Na2NiCoF8 [Cmmm] was studied in r2SCAN+U, where its energy above the convex hull equals 27 meV/atom and its ρ equals 3.56 g/cm3.